Crystal, System, Functional, Result
gas-phase oxidative addition Ru(Me-amd)2(CO) + SiH2Cl2 → Ru(Me-amd)2(SiH2Cl)Cl(CO), "Me-amd: N,N'-dimethylacetamidinate", ωB97X-D3(BJ), Hirshfeld atomic charge on ruthenium in reactant 1 0.47 e; d(Si–Cl) of the reacting bond in the second reactant 2.04 Å; Mayer bond order of the reacting Si-Cl bond in the second reactant 1.18; charge on the silicon centre in the second reactant by Hirshfeld partitioning 0.35 e
the gas-phase oxidative addition Ru(cod)(CO)2 + CH3OH → RuH(CH3O)(cod)(CO)2, "cod: 1,5-cyclooctadiene", ωB97X-D3(BJ), Hirshfeld atomic charge on ruthenium in reactant 1 0.24 e; d(O–H) of the reacting bond in the second reactant 0.96 Å; Mayer bond order of the reacting O-H bond in the second reactant 0.98; charge on the oxygen centre in the second reactant by Hirshfeld partitioning -0.26 e
oxidative addition Ru(CH2CHCH2)2(g) + H2O(g) → RuH(CH2CHCH2)2(OH)(g), -, ωB97X-D3(BJ), Hirshfeld atomic charge on ruthenium in reactant 1 0.36 e; d(O–H) of the reacting bond in the second reactant 0.96 Å; Mayer bond order of the reacting O-H bond in the second reactant 1.00; charge on the oxygen centre in the second reactant by Hirshfeld partitioning -0.33 e
gas-phase oxidative addition Ru(CH3)Cp(CO) + CH3OH → RuH(CH3O)(CH3)Cp(CO), -, ωB97X-D3(BJ), Hirshfeld atomic charge on ruthenium in reactant 1 0.32 e; d(O–H) of the reacting bond in the second reactant 0.96 Å; Mayer bond order of the reacting O-H bond in the second reactant 0.98; charge on the oxygen centre in the second reactant by Hirshfeld partitioning -0.26 e